Within r2SCAN meta-GGA, Ag₅NaAs₂S₈ (Pm) (remark: doubtful) is found to have a reciprocal of the direction-averaged inverse hole effective mass of 0.621 m0. Within BEEF-vdW, YFrO₂ (P6₃/mmc) is found to have a reciprocal of the direction-averaged inverse hole effective mass of 0.921 m0. Within DFT (PBEsol), PdCs₂S₂ (Immm) is found to have a reciprocal of the direction-averaged inverse hole effective mass of 1.066 m0, an isotropic shear modulus μ (Hill approximation) of 15.24 GPa, a Young's modulus E in the Hill approximation of 39.84 GPa, a Poisson's ratio from the Hill-averaged bulk and shear moduli of 0.307 and an aggregate compressional wave velocity V_P of 3.251 km s⁻¹. SrTeH₂F₄ (P1̄) was studied in r2SCAN meta-GGA (remark: doubtful), where its reciprocal of the direction-averaged inverse hole effective mass equals 0.588 m0. GaPt₂Ti₂Sb (I4̄2d) was studied in DFT (PBEsol), where its reciprocal of the direction-averaged inverse hole effective mass equals 0.827 m0, its isotropic shear modulus μ (Hill approximation) equals 58.99 GPa, its Young's modulus E in the Hill approximation equals 156.8 GPa, its elastic constant C11 equals 211.4 GPa and its elastic constant C12 equals 125.7 GPa. SnSc₂ZnN₄ (Pm) was studied in DFT-LDA, where its reciprocal of the direction-averaged inverse hole effective mass equals 1.599 m0. Ga2SiO5 (Cmcm) was studied in r2SCAN meta-GGA (remark: doubtful: two programs disagree under PBEsol), where its reciprocal of the direction-averaged inverse hole effective mass equals 1.501 m0. AlGaTe₃ (Cc) was studied in HSE06 hybrid DFT, where its reciprocal of the direction-averaged inverse hole effective mass equals 0.352 m0. A nanosheet of ordered In₀.₅Al₀.₃₇₅Ga₀.₁₂₅S₀.₇₅Se₀.₂₅ was studied in DFT-LDA, where its reciprocal of the direction-averaged inverse hole effective mass equals 2.935 m0. HgCd₂O₃ (Imm2) was studied in HLE17, where its reciprocal of the direction-averaged inverse hole effective mass equals 0.275 m0. A sheet of MnPd2O6 (P-31m) (2 layers) was studied in HSE12, where its reciprocal of the direction-averaged inverse hole effective mass equals 2.035 m0 and its highest spin magnetic moment among all atomic sites equals 2.875 μ_B. Within DFT (PBEsol), TaYN₂O (Pmc2₁) (remark: doubtful) is found to have a reciprocal of the direction-averaged inverse hole effective mass of 2.158 m0. ordered Ge₁.₅Si₁.₅N₄ (Cc) was studied in DFT (PBEsol) (remark: doubtful), where its reciprocal of the direction-averaged inverse hole effective mass equals 1.288 m0. Li3Hg2In3S8 (P-4) was studied in HISS, where its reciprocal of the direction-averaged inverse hole effective mass equals 0.590 m0. Within r2SCAN meta-GGA, Cd₄At₇Cl (P1) is found to have a reciprocal of the direction-averaged inverse hole effective mass of 0.592 m0, an isotropic shear modulus μ (Hill approximation) of 3.91 GPa, a Young's modulus E in the Hill approximation of 9.95 GPa, a highest Γ-point phonon frequency of the simulation cell of 230.6 cm^-1, a CdAt₂–CdCl₂ mixing energy (I4̄2d endmembers as reference) of 5.433 meV atom⁻¹ and a Poisson's ratio from the Hill-averaged bulk and shear moduli of 0.272. ordered Al₀.₅Ga₁.₅Te₅ (Cm) was studied in rev-vdW-DF2 (remark: doubtful), where its reciprocal of the direction-averaged inverse hole effective mass equals 0.306 m0.